a-InGaZnO (In:Ga:Zn = 2:1:1), O atom (bonded to 3 In; 3.33 Å from the defect) at interstitial H (charge -1; as H on metal; nearest metals Ga at 1.5 Å, In at 2.3 Å, In at 2.9 Å, In at 3.1 Å and In at 3.3 Å) by DFT-r2SCAN (remark: not checked against measurements; a learned potential made the glass; usually not the lowest form at this charge; includes a lasting rearrangement of the glass; without the cell's charged background, about 0.2 eV higher per unit of positive charge; with the core hole its sign may differ) -> ΔE_B(O 1s, initial state) with respect to the pristine-film O average -0.24 eV, defect-induced initial-state shift in the O 1s binding energy of the same atom 0.02 eV
adsorbed CH3C(CH)CH2 on Al/Ni-terminated NiAl(110) by rev-vdW-DF2 -> net QTAIM charge on the adsorbate -1.38 e, ΔΦ (after minus before adsorption) at one adsorbate per 0.94 nm² -0.64 eV, highest harmonic wavenumber of the adsorbate 3020 1/cm
amorphous HfO2 with 6.7 OH/nm², reaction butanal → C4H7O* + H* (as an enolate), 1.19 nm² cell by optB88-vdW//r2SCAN+rVV10 (remark: r2SCAN+rVV10 missed its lab check on barriers; one patch of a glass that a learned potential made) -> E_TS − E_IS, with the adsorbed state as initial state (IS) 0.95 eV, TS energy relative to separated reactants -0.28 eV
AlN, nitrogen self-interstitial (N_i), in its lowest form at each charge by DD-r2SCAN (remark: not checked against measurements) -> lowest of the three principal elastic dipole components, charge -1, Fermi level pinned to the VBM (positive = lattice dilation) 5.6 eV, P_2 (principal elastic dipole components ordered P_1 ≤ P_2 ≤ P_3, positive = expansive), q = -1, E_F = E_VBM 13.2 eV, largest principal value of the elastic dipole tensor in charge state -1 with the Fermi level at the VBM (positive for lattice expansion) 24.3 eV
an adlayer of (CH3)3CN on Si-terminated TaSi2(10-12), 2.04 nm² cell by rev-vdW-DF2 -> Φ(θ = 2.0 nm⁻²) 3.96 eV, mean Bader charge per adsorbate at 2.0 per nm² -1.26 e, Φ(θ = 2.5 nm⁻²) 3.72 eV, mean Bader charge per adsorbate at 2.5 per nm² -1.36 e, Φ(θ = 2.9 nm⁻²) 3.53 eV, mean Bader charge per adsorbate at 2.9 per nm² -1.39 e
the gas-phase ligand exchange SiH2Cl2 + Al(CH3)3 → SiH2ClCH3 + Al(CH3)2Cl by transition-state theory with Eckart tunneling on ωB97M-V//ωB97X-D3(BJ) (remark: not checked against measurements) -> decadic logarithm of the fraction of reactive collisions in the infinite-pressure limit at 100 °C -14.6, decadic logarithm of the fraction of reactive collisions in the infinite-pressure limit at 200 °C -12.7, decadic logarithm of the fraction of reactive collisions in the infinite-pressure limit at 300 °C -11.4, decadic logarithm of the fraction of reactive collisions in the infinite-pressure limit at 400 °C -10.5
4H-SiC [P63mc], Ge on C's site, 4H polytype, hexagonal (h) C site, neutral, 1e20 defects/cm³, averaged over directions by HSE06 (partly with r2SCAN force constants) + T-matrix and Boltzmann transport (remark: the same calculation in r2SCAN missed its lab check) -> lattice thermal conductivity κ_L at 300 K in the mass-only approximation for defect scattering 213 W m-1 K-1, lattice thermal conductivity at 300 K with defect scattering from force-constant changes only 326 W m-1 K-1
amorphous SiO2 with 4.1 OH/nm², reaction [C4H12NSi]* + Mo(CO)6 → [C4H12NSi]Mo(CO)5* + CO at a full inhibitor layer of bis(dimethylamino)dimethylsilane (bound by SiMe2(NMe2)2 + H* → SiC4H12N* + C2H7N; 2.1 per nm²), less one molecule per cell,, 1.45 nm² cell, gas at 10 Pa by transition-state theory on ωB97M-V//r2SCAN+rVV10 (remark: not checked against measurements; an unconfirmed saddle; one patch of a glass that a learned potential made; the reference layer relaxed to a lower form; the slab has a lower form; with estimated vibrations) -> base-10 logarithm of the per-site net rate in s⁻¹ at 150 °C, assuming no competing reactions -13.2, base-10 logarithm of the per-site net rate in s⁻¹ at 250 °C, assuming no competing reactions -10.6, base-10 logarithm of the per-site net rate in s⁻¹ at 350 °C, assuming no competing reactions -8.9
CdTe [F-43m], γ-line for a rigid shift of 1/6[11-2] on the (111) plane, in the glide set, with 10×10²⁰ free electrons per cm³ by DFT-r2SCAN (remark: not checked against measurements) -> γ_usf with in-plane atomic positions held fixed and relaxation along the plane normal 491 mJ/m², fractional slip displacement at the energy maximum, relaxed only along the plane normal 0.5, maximum restoring stress, relaxation along the plane normal only 6.18 GPa, generalised stacking fault energy at complete slip, with relaxation restricted to the normal direction 18.9 mJ/m²
gas-phase dissociative electron attachment e⁻ + Co(CO)2(NO)(NCMe) → Co(CO)(NO)(NCMe)⁻ + CO, NCMe: acetonitrile by r2SCAN-D4//ωB97X-D3(BJ) (remark: not checked against measurements) -> thermodynamic energy threshold E_thr at 0 K 0.81 eV
H2S adsorbed on the Mo(110)(2×1)-O surface with O in threefold hollows at 1/2 ML, coverage 0.89 per nm², intact by rev-vdW-DF2 (remark: at best metastable, as a reacted form is lower in r2SCAN+rVV10) -> shortest S_ads–Mo_surf bond distance 2.63 Å
Gd-doped polar orthorhombic HfO2 (Pca2₁) with Gd on 6.25% of cation sites and charge-compensating vacancies on 1.56% of O sites, (001) film at -1% biaxial strain, one quasi-random Hf30Gd2O63 cell by HSE06 on r2SCAN+rVV10 geometries (remark: not checked against measurements; 4f levels left out) -> theoretical VBM–CBM gap (counting any defect levels) 4.91 eV